DFT results

At the HSE06 level, BaAu$_2$SiS$_2$Se$_2$ (#18) shows an E$_f$ of -0.9 eV atom⁻¹.

At the HSE06 level, a (11-20)-oriented BaCeN$_2$ surface (#194) (t$_{film}$ = 7.3 Å) shows a specific surface energy of 0.6 J m⁻².

At the r²SCAN level, a (10-10)-oriented VGaO$_3$ surface (#194) (t$_{film}$ = 5.5 Å) shows a vacuum work function of 4.9 eV.

According to r²SCAN+rVV10, a neutral Nb-on-Ni antisite in Nb2Ni3Si (P63/mmc) (36-atom cell) has a density of states within about 0.4 eV of the Fermi energy of 1.070 states/eV per atom.

According to N12-SX, a 2D sheet of Ge$_2$PtSe$_2$Te$_2$ has an ionization potential of 5.7 eV.

At the HISS level, Ti2WNi (Fm-3m) shows a density of states within about 0.4 eV of the Fermi energy of 0.364 states/eV per atom.

According to TM, a neutral Ne interstitial in BaAu$_6$Si$_8$ (#148) (30-atom supercell) has a density of states within about 0.4 eV of the Fermi energy of 0.334 states/eV per atom.

According to rMS-RPBEl, La incorporated on the Y sublattice in YRhSb (#216) (1-in-8 replacement) (remark: doubtful: it includes the strain energy of another functional's geometry) has an energy of substitution of 0.3 eV.

At the HSE06 level, Au$_2$CuZn$_4$ (#166) shows a theoretical bandgap of 0.0 eV.

At the r²SCAN level, Zr incorporated on the Nb sublattice (site 1 of 5) in Nb$_{14}$ZnSn (#123) (1-in-28 replacement) shows an energy of substitution of 0.7 eV.

At the r²SCAN level, Y incorporated on the Ba sublattice (site 2 of 2) in 6H-BaFeO$_3$ (#194) (1-in-6 replacement) shows a unit-cell parameter a of 5.607 angstrom, a unit-cell parameter c of 13.78 angstrom, a mean distance between the dopant and its 12 nearest neighbours of 2.730 angstrom and a relative variation of the volume per atom of 0.138 %.

According to HSE06, ordered Zn$_{0.5}$Cd$_{0.5}$InGaSe$_2$Te$_2$ (#5) has a cell volume per atom of 31 Å^3/atom.